Computed values

Compound & Space group & System & Theory & Remark & Result \\
\hline
La2SnO & P4/nmm & (001)-oriented surface, 9.2 Å thick layer & DFT-HSE06 & - & density of states within about 0.2 eV of the Fermi energy 0.173 states/eV per atom \\
TaNb2Mo3 & Pmma & (001)-oriented surface, 9.6 Å thick layer & r2SCAN+SOC & - & density of states within about 0.2 eV of the Fermi energy 1.150 states/eV per atom \\
Ba6PtAs2 & C2/m & (010)-oriented surface, 6.9 Å thick layer & rMS-RPBEl & - & density of states within about 0.2 eV of the Fermi energy 0.784 states/eV per atom \\
NbMoSe4 & C2/m & sheet, 2 layers & DFT-r2SCAN & - & density of states within about 0.2 eV of the Fermi energy 0.536 states/eV per atom \\
Ti4CuGaN2 & P-6m2 & - & DFT-PBEsol & - & density of states within about 0.2 eV of the Fermi energy 0.601 states/eV per atom; Voigt–Reuss–Hill shear modulus 66.86 GPa; VRH Young's modulus 177.3 GPa; single-crystal elastic constant C11 309.0 GPa; single-crystal elastic constant C12 95.13 GPa; single-crystal elastic constant C13 109.1 GPa \\
HfZrTi2N4 & P4mm & (110)-oriented surface, 11.0 Å thick layer & MS-B86bl & - & density of states within about 0.2 eV of the Fermi energy 0.362 states/eV per atom \\
B2 uranium antimonide & - & (110)-oriented surface, 13.0 Å thick layer & rVV10 & - & density of states within about 0.2 eV of the Fermi energy 1.622 states/eV per atom; spin polarization near E_F 81.63 %; max. atomic spin moment m_s 2.631 μB \\
platinum silicide & - & thin (101)-oriented layer, approximately 8 Å thick, with Co on the outermost Pt sites & DFT-HSE06 & - & density of states within about 0.2 eV of the Fermi energy 0.338 states/eV per atom \\
Ti2In5 & - & thin (100)-oriented layer, approximately 10 Å thick, with Zn on the outermost In sites & DFT-PBEsol & doubtful & density of states within about 0.2 eV of the Fermi energy 0.960 states/eV per atom \\
ZrAgAl & - & (100) film, about 11 Å thick, with Pd for the outermost Ag & DFT-HSE06 & - & density of states within about 0.2 eV of the Fermi energy 0.527 states/eV per atom \\
HfTaNb2C4 & R3m & - & DFT-PBEsol & - & density of states within about 0.2 eV of the Fermi energy 0.301 states/eV per atom; Voigt–Reuss–Hill shear modulus 221.1 GPa; VRH Young's modulus 535.3 GPa; single-crystal elastic constant C11 590.8 GPa; single-crystal elastic constant C12 146.1 GPa; single-crystal elastic constant C13 186.2 GPa \\
PtAg & R-3m & (10-11) surface, 7.2 Å film & MS-PBEl & - & density of states within about 0.2 eV of the Fermi energy 1.051 states/eV per atom \\
CaLa2Zn & Immm & - & DFT-HSE06 & - & density of states within about 0.2 eV of the Fermi energy 0.701 states/eV per atom; average Fermi velocity 4.186 10⁵ m/s \\
BaAu2Ga2 & I4/mmm & (100)-oriented surface, 4.5 Å thick layer & DFT-r2SCAN & - & density of states within about 0.2 eV of the Fermi energy 0.637 states/eV per atom \\
Sr6GeN2 & C2/m & (110) surface, 9.5 Å film & DFT-HSE06 & - & density of states within about 0.2 eV of the Fermi energy 0.507 states/eV per atom \\
NiCu2Al & R3m & (11-20) surface, 3.9 Å film & DFT (LDA) & - & density of states within about 0.2 eV of the Fermi energy 0.789 states/eV per atom \\
CaRhSiN & P4/nmm & (100)-oriented surface, 5.8 Å thick layer & DFT-HSE06 & - & density of states within about 0.2 eV of the Fermi energy 0.224 states/eV per atom \\
ScNi & Pm-3m & (110) surface, 4.4 Å film & TM & - & density of states within about 0.2 eV of the Fermi energy 0.810 states/eV per atom \\
CaZn2GaAl & - & thin (100)-oriented layer, thickness ≈ 10 Å, indexed as {100} in the underlying tetragonal cell, Sn substituted for the outermost Al & DFT-HSE06 & - & density of states within about 0.2 eV of the Fermi energy 0.331 states/eV per atom \\
L12 Pd3Cu & - & (311)-oriented surface, 11.5 Å thick layer & SOGGA & doubtful & density of states within about 0.2 eV of the Fermi energy 1.135 states/eV per atom \\
Cr2AgS4 & C2/m & (001)-oriented surface, 15.8 Å thick layer & DFT-r2SCAN & - & density of states within about 0.2 eV of the Fermi energy 0.258 states/eV per atom; spin polarization near E_F 95.70 %; max. atomic spin moment m_s 2.941 μB \\
Ti3Ta2Ru4Co & P4mm & (110) surface, 4.3 Å film & DFT-PBEsol & - & density of states within about 0.2 eV of the Fermi energy 0.833 states/eV per atom \\
AuCu2Zn & I-4m2 & (100)-oriented surface, 9.4 Å thick layer & OFR2 & doubtful & density of states within about 0.2 eV of the Fermi energy 0.262 states/eV per atom \\
ScRh6Ga5 & Cmmm & (010) surface, 6.4 Å film & DFT-PBEsol & - & density of states within about 0.2 eV of the Fermi energy 0.527 states/eV per atom \\